Simulation summary

[r2SCAN+rVV10] cubic NbN(100) on a cubic SrSe(100) substrate: shortest interfacial contact distance = 3.05 Å, interface dipole barrier = 0.643 eV
[r²SCAN] VSbO4 (I41md): elastic shear modulus = 111 GPa, Young's modulus E = 284 GPa
[r2SCAN+rVV10] cubic TbZn(110) on a cubic K2PtCl6(110) substrate: shortest interfacial contact distance = 2.66 Å, interface dipole barrier = -1.71 eV
[r2SCAN+rVV10] Bi(0001) coating on polar orthorhombic hafnia-structured HfO2(110): film–substrate separation = 2.35 Å